First-principles data

formula & space group & case & method & remark & result \\
\hline
near-interface oxygen vacancy at the Al$_{2}$O$_{3}$/In$_{0.5}$Ga$_{0.5}$As(001) interface with cation termination & - & 3.3 Å into the amorphous Al2O3 from interface 2, the lower cation-terminated (001) face of In0.5Ga0.5As against Al2O3, at a site bonded to 3 Al & HSE06 hybrid DFT & one site in one model; a metastable level; this method missed its lab check; includes rebonding & ΔQ between the relaxed geometries of charge states +1 and 0 7.9 amu^½ Å \\
α-quartz O$_{2}$Si & P3$_{2}$21 & interstitial Au atom, spin-polarized, total moment 1 μB at charge state 0 and 0 μB at charge state -1, not the lowest-energy structure but a metastable one at charge state -1 & r2SCAN meta-GGA & one charge is never the lowest (negative U) & mass-weighted atomic displacement between the relaxed 0 and -1 charge states 2.56 amu^½ Å; maximum ionic displacement between the 0 and -1 charge states 0.23 angstrom \\
GaInO$_{4}$Zn & P2/m & Au-for-Ga substitution, no cation disorder, net spin moment per supercell 1 μB in charge state +1 and 0 μB in charge state 0 & HSE06 hybrid DFT & - & mass-weighted atomic displacement between the relaxed +1 and 0 charge states 2.52 amu^½ Å; maximum ionic displacement between the +1 and 0 charge states 0.19 angstrom \\
Si & - & S on a lattice site next to an interstitial C atom, total magnetic moment 1 μB for q = +1 and 0 μB for q = 0 & r2SCAN meta-GGA & the same atoms are lower as another defect; one charge would lose its carrier to a band & mass-weighted atomic displacement between the relaxed +1 and 0 charge states 0.86 amu^½ Å; maximum ionic displacement between the +1 and 0 charge states 0.07 angstrom \\